DFT results

zinc-blende SiGe (F-43m), interstitial Mn, an ordered alloy, charge +1, spin 2, about C3v symmetry, nucleus: Si with 1 Mn at 2.40 Å and 4 Ge at 2.40 to 2.47 Å, 2.4 Å from the atom with the most spin | HSE06 (remark: the isotropic part lacks core polarization) | isotropic hyperfine interaction with the ²⁹Si nucleus 17.7 MHz | anisotropic part b of the silicon-29 hyperfine interaction (where A∥ = a + 2b) 1.35 MHz